Computed values

PET-OMat-S (machine-learned potential) predicts that CaPtAs2 (space group No. 63) has a bulk modulus B of 83 GPa. DFT (r2SCAN) predicts that SrAuP (space group No. 119) has a ΔE_f of -0.96 eV/atom.